DFT results

GGA-PBE predicts that monoclinic V2In2O3S3 (C2) (+1.6% biaxial strain in the (001) plane) has a lattice constant a of 11.00 Å, a lattice constant b of 5.853 Å, a lattice constant c of 6.231 Å, a density of 4.548 g/cm³, a mean distance to the nearest neighbour of 2.156 Å and a shortest distance from O to its first shell of neighbours of 1.906 Å.